First-principles data

Calculations on Ta10Ga6N (P-31m, no. 162) with HSE06 hybrid DFT (remark: doubtful: the average over energy may be far from the value at the Fermi level itself, and can even change the other way) yield an electronic DOS in a window of about ±0.4 eV centered on the Fermi energy of 0.303 states/eV per atom.